With r²SCAN, we obtain for LiRh in P-6m2 (-3% biaxial strain in the (0001) plane, other dimensions held) a density of states within about 0.2 eV of the Fermi level of 0.633 states/eV per atom, a mean Fermi velocity of 5.162 10⁵ m/s, an energy relative to the unstrained cell of 36.82 meV/atom and a mean in-plane stress, positive in tension of -15.57 GPa.
Calculations on AlB$_3$N$_4$ in Imm2, No. 44 (3 GPa) with GLLB-SC yield a calculated band gap of 5.52 eV.